Computed values

- Ag7Au4MgPt4 [R3m]: PBEsol energy of mixing from PtAuAg2 and PtAuMg2 in the R-3m structure -27.60 meV/atom